DFT results

Calculations on Rh at an interstitial site in beta-silicon nitride [P6₃/m] (minimum-energy configuration at every charge state) with DFT-HSE06 (remark: the supercell may bias an open shell's anisotropy; it may have changed its form; not checked against measurements) yield a CTL (0/-1) from the valence band edge at -1% strain, [100] uniaxial loading, most favourable orientation of 3.871 eV.